Formula & Symmetry & Functional & V/N [A^3/atom] \\
\hline
AgScCa$_{2}$Te$_{4}$ & P2/m, #10 & HSE06 & 29.5 \\
B$_{4}$As$_{3}$P & P6$_{3}$mc, #186 & GFN1-xTB (tight binding) & 12.8 \\